Computed values

[HSE06 ΔSCF on r²SCAN+rVV10 geometries] clean surface of InGaZnO4 in the amorphous phase, C atom (bonded to H, C and 2 Co) of intact adsorbed dicobalt hexacarbonyl tert-butylacetylene, coverage 0.86 per nm² (remark: not checked against measurements; one small patch, and a learned potential made the glass): core-level C 1s binding-energy shift (relative to C bonded to H, C and 2 Co in gaseous CCTBA) = -0.11 eV
[r²SCAN ΔSCF on r²SCAN+rVV10 geometries] dried non-crystalline SiO2 with strained, surface-exposed Si and free OH at an areal density of 1.4 nm⁻², C atom (in C4H10O3P; bonded to 2 H and 2 C; C-C 1.52 to 1.53 Å) of reacted BuPO3H2 (split into C4H10O3P (on Si) and H (on O)), coverage 0.69 per nm² (remark: not checked against measurements; one small patch, and a learned potential made the glass; the surface is metastable, as it has a lower form; other products may be lower): core-level C 1s binding-energy shift (relative to C bonded to 2 H and 2 C in gaseous BuPO3H2, 1.52 and 1.53 Å from its heavy neighbours) = 0.10 eV, initial-state part of the C 1s shift (relative to C bonded to 2 H and 2 C in gaseous BuPO3H2, 1.52 and 1.53 Å from its heavy neighbours) = 0.74 eV, final-state (screening) part of the C 1s shift (relative to C bonded to 2 H and 2 C in gaseous BuPO3H2, 1.52 and 1.53 Å from its heavy neighbours) = -0.64 eV